First-principles data

Formula; Space group; Functional; Elastic Debye temperature θD [K]
Zn2CdMg2S5; I-4m2; DFT-PBEsol; 305.9